Simulation summary

formula & symmetry & case & theory & volume per atom [Å^3/atom] \\
\hline
TiTa & P3m1 & at 1.5 GPa & PET-OMat-S (machine-learned potential) & 17.9 \\
In4TeSe2S & P3m1 & P3m1 order with 25% unlike pairs & PBE+D3(BJ) & 30.1 \\
tetragonal intermetallic TaMoIn6 & P4/mmm & +1.5% (100) biaxial strain & SevenNet-l3i5 (machine-learned potential) & 20.8 \\
tetragonal barium calcium tungsten oxide BaCaW2O8 & I-4 & - & r2SCAN & 15.0 \\